formula & symmetry & case & functional & result \\
\hline
PdSb₃ & Im3̄, cubic & - & Eliashberg theory (on r2SCAN's linear response, with PBEsol's spin-orbit correction) & coherence length ξ of the defect-free superconductor from r2SCAN, with any correction for spin-orbit interaction 260 nm; λ⟨ω²⟩ (r2SCAN, with any SOC correction) 96 meV²; logarithmic average phonon frequency ω_log in r2SCAN, including any spin-orbit correction 10.4 meV \\
Au₂ZnAl₂ & P3̄m1, trigonal & spin-orbit: if heavy & Eliashberg theory (on r2SCAN's linear response, with PBEsol's spin-orbit correction) & coherence length ξ of the defect-free superconductor from r2SCAN, with any correction for spin-orbit interaction 643 nm; relative width of the superconducting gap distribution on the Fermi surface in r2SCAN, with any spin-orbit coupling correction 55 %; λ⟨ω²⟩ 150 meV² \\
HgPb4 & I4/m & spin-orbit: if heavy & Eliashberg theory (on r2SCAN's linear response, with PBEsol's spin-orbit correction) & coherence length ξ of the defect-free superconductor from r2SCAN, with any correction for spin-orbit interaction 41 nm; relative width of the superconducting gap distribution on the Fermi surface in r2SCAN, with any spin-orbit coupling correction 18 %; λ⟨ω²⟩ (r2SCAN, with any SOC correction) 44 meV² \\
Zr₂Ir₃In₂ & R3m, rhombohedral & spin-orbit: if heavy & Eliashberg theory (on r2SCAN's linear response, with PBEsol's spin-orbit correction) & coherence length ξ of the defect-free superconductor from r2SCAN, with any correction for spin-orbit interaction 140 nm; λ⟨ω²⟩ 151 meV² \\